Computed values

r²SCAN run on CoB (Pnma) finished: mass density = 7.66 g/cm3, ΔE vs. competing phases = -126 meV per atom, E_coh = 5.72 eV/atom, DOS(EF) = 0.12 per eV per atom; vs observed: density = 7.25 g/cm³ (single crystal, 291 K, specific gravity)
r2SCAN+rVV10 run on tetragonal Ba4CaSiOTe2 (I4/mcm, tetragonal) finished: mass density = 4.75 g/cm3, ΔE vs. competing phases = 184 meV per atom, E_coh = 4.29 eV/atom
r2SCAN+rVV10 run on rhombohedral KZr3N4 (R-3m, rhombohedral) finished: mass density = 5.65 g/cm3, ΔE vs. competing phases = 5 meV per atom, E_coh = 6.45 eV/atom, DOS(EF) = 0.17 per eV per atom
r²SCAN run on cubic TeO3 (Im-3, cubic) finished: mass density = 6.06 g/cm3, ΔE vs. competing phases = 41 meV per atom, E_coh = 3.59 eV/atom; vs observed: TeO3 (R-3c): density = 5.07 g/cm³
r²SCAN run on Li2HgAl2S5 (C2) finished: mass density = 3.40 g/cm3, ΔE vs. competing phases = 28 meV per atom, E_coh = 3.76 eV/atom
r2SCAN+rVV10 run on monoclinic Tl3CrSe3 (P21/m, monoclinic) finished: mass density = 8.07 g/cm3, ΔE vs. competing phases = 18 meV per atom, E_coh = 3.28 eV/atom
r²SCAN run on Co2AlSb (I4/mmm) finished: mass density = 6.57 g/cm3, ΔE vs. competing phases = 302 meV per atom, E_coh = 3.91 eV/atom, DOS(EF) = 0.57 per eV per atom
r²SCAN run on hexagonal MgTaN2 (P63/mmc, hexagonal) finished: mass density = 9.39 g/cm3, ΔE vs. competing phases = 68 meV per atom, E_coh = 6.09 eV/atom, DOS(EF) = 0.22 per eV per atom
r2SCAN+rVV10 run on NaCl-type AgI finished: mass density = 6.98 g/cm3, ΔE vs. competing phases = 13 meV per atom, E_coh = 2.57 eV/atom; vs observed: AgI (cubic): density = 5.67 g/cm³; AgI (phase not stated): cohesive energy = 108 kcal/mol, or 2.34 eV per atom
r2SCAN+U run on monoclinic ZnNi12O6(OH)8F6 (C2/m, monoclinic) finished: mass density = 5.06 g/cm3, ΔE vs. competing phases = 30 meV per atom
r²SCAN run on NbVO5 (P4/n) finished: mass density = 4.03 g/cm3, ΔE vs. competing phases = 7 meV per atom, E_coh = 6.33 eV/atom
r²SCAN run on rhombohedral Mn6Co13 (R-3, rhombohedral) finished: mass density = 8.23 g/cm3, ΔE vs. competing phases = 3 meV per atom, E_coh = 4.39 eV/atom, DOS(EF) = 0.31 per eV per atom